Simulation summary

compound & space group & system & theory & remark & distance from Si to B (the 4 nearest B) [Å] & stretching force constant between Si and B (the 4 nearest B) [eV/Å²] & distance from Si to As (the 6 nearest As) [Å] & stretching force constant between Si and As (the 6 nearest As) [eV/Å²] \\
\hline
cubic boron arsenide & F-43m, No. 216 & silicon interstitial, charge +2 & DFT-PBEsol & from a small supercell, whose images affect the defect strongly & 2.08 & 5.2 & 2.55 & 5.8 \\